Calculated properties

scalar-relativistic Hartree-Fock gives an isolated pair of neutral Mg and Cr atoms (lowest electronic state found, spin-unrestricted) (remark: unlike r2SCAN's) a net number of unpaired spins (0.9 Å apart) of 4, a net number of unpaired spins (1.1 Å apart) of 6, a net number of unpaired spins (1.2 Å apart) of 6, a net number of unpaired spins (1.3 Å apart) of 6, a net number of unpaired spins (1.4 Å apart) of 6 and a net number of unpaired spins (1.5 Å apart) of 6.
DFT-PBEsol gives a single Cu adatom on Au(111) (remark: the same calculation in r2SCAN+rVV10 missed its lab check on barriers) a hopping diffusion barrier in the easiest direction of 0.136 eV.
ωB97M-V//r2SCAN+rVV10 gives the reaction Hf* + 4 Cl* + 2 NH3(g) → Hf vacancy + HfCl4(NH3)2(g) at a top Hf atom (originally bonded to 4 O and 3 Cl) on chlorinated ($\bar{1}$11)-oriented slab of monoclinic HfO$_{2}$ with 9.2 × 10¹⁴ chlorine atoms per cm² (1.31 nm² slab cell) (remark: not checked against measurements; includes the strain of a crowded layer; may include a rearrangement of the surface) an overall reaction energy per atom removed of -0.33 eV.
RPBE//rev-vdW-DF2 predicts that the reaction Ir(acac)3(g) + 3/2 SiH4(g) → Ir(s) + 3/2 SiH3OC(CH3)(CHC(CH3)(O))(g) + 3/2 Hacac(g) (Hacac: acetylacetone (enol), acac: acetylacetonate) (remark: this method missed its lab check, putting depositions too far uphill) has an electronic reaction energy of -1.73 eV, a reaction free energy with each gas at 1 bar (200 °C) of -2.43 eV, a reaction free energy with each gas at 1 bar (300 °C) of -2.59 eV and a reaction free energy with each gas at 1 bar (400 °C) of -2.75 eV.
rev-vdW-DF2//r2SCAN+rVV10 predicts that the removal of one surface atom as InF3(g) on fluorinated (111) surface of bixbyite In$_{2}$O$_{3}$ with 3.4 bridging F atoms per nm², following adsorption of 4.5 HF per nm² (1.78 nm² slab cell) (remark: not checked against measurements; a rebuilt layer, which a real surface needn't reach; an upper bound) has a removal energy (at the easiest site found, with any ligands taken from the surface) of 3.69 eV.
RPBE//rev-vdW-DF2 gives the adsorbate cyclo[CH$_{2}$CH$_{2}$CH$_{2}$CH$_{2}$CH] on an Al$_{3}$Sc(111) slab with Al and Sc both in the terminating layer (remark: the same calculation in rev-vdW-DF2 missed its lab check) a formation energy (against CH4(g) and H2(g)) of 5.06 eV.
RPBE//rev-vdW-DF2 predicts that H transfer to the surface, AlH$_{2}$(N(CH$_{3}$)$_{3}$)* → AlH(N(CH$_{3}$)$_{3}$)* + H*, on Al-terminated Al$_{3}$Ta(110) (remark: this method puts whole depositions too far uphill) has a reaction energy (each species adsorbed separately) of 0.61 eV.
ωB97M-V/SMD//B3LYP-D4 gives the second TS of aqueous Si–O bond scission by the H$_{3}$PO$_{4}$/H$_{3}$O⁺ pair in SiF$_{3}$-OSiH$_{3}$ (a molecular model of SiO$_{2}$) (3 further explicit waters, etchant at 1 mol/L, its parts already together, associative path; at this point: H transfer) a Si-O Wiberg bond order (bond to the leaving group) of 0.49, an intrinsic atomic orbital charge on the central Si of 2.04 e and an intrinsic atomic orbital charge on the leaving O of -0.91 e.